Computed values

Calculations on a N–H defect pair (N_O–Hᵢ) in beta-gallium oxide (space group C2/m, No. 12) (ground-state configuration in each charge state) with r2SCAN (remark: the pair may not be bound; the supercell may bias an open shell's anisotropy; not checked against measurements) yield a slope of the formation energy with tensile biaxial strain in the (001) plane (charge +3, Fermi level at the valence band top) of -68 meV/% and a slope of the formation energy with tensile strain under uniaxial stress along [100] (charge +3, Fermi level at the valence band top) of 58 meV/%. Calculations on Pb-substituted anatase TiO₂ with 1 Pb on the Ti sublattice and 1 vacancy on the O sublattice per 8 f.u. (minimum-energy configuration among those tried, stress σ = 0, SG Cm, ideal anatase axes a ≤ b) with PBEsol on r2SCAN+rVV10 geometries (remark: not checked against measurements; the anatase cell is partly reconstructed) yield a mean Born effective charge of O along a of -3.09 e, a mean Born effective charge of O along b of -2.68 e and a mean Born effective charge of O along c of -2.74 e. With r2SCAN+rVV10, we obtain for H* on clean W(110) (areal density of adsorbates: 0.88 nm⁻²) a deformation energy of the surface of 0.02 eV, an interaction energy of the deformed adsorbate and surface of -3.24 eV, a nonlocal dispersion term of the adsorption energy of -0.04 eV, a zero-point energy change on adsorption of 0.18 eV and a highest harmonic wavenumber of the adsorbate of 1245 cm-1. Calculations on substitutional Ag on Co sites at the Σ11 (113)[1-10] STGB in fluorite CoSi₂ (2.13 solute atoms/nm²) with r2SCAN + Landauer transport (remark: this method missed its lab check on pure metals' clean boundaries; may not be converged) yield a specific resistance added to the clean boundary's of 0.48 fΩ m², a specific resistance of 2.47 fΩ m², a mean electron reflection probability of 66.4 % and a Landauer conductance per area of 0.2694 ×10¹⁵ S/m².